tetragonal Y5P4S(110) [I4/m], 12.5 Å film
functional: PBEsol
work function: 3.51 eV